{"formula": "Ag2BaSi2", "sg": "I4/mmm", "case": "-1% biaxial strain in the (110) plane", "xc": "r²SCAN", "average DOS within approximately ±0.2 eV of the Fermi level [states/eV per atom]": 0.354, "strain energy [meV atom⁻¹]": 1.771, "average in-plane stress (tensile positive) [GPa]": -1.327}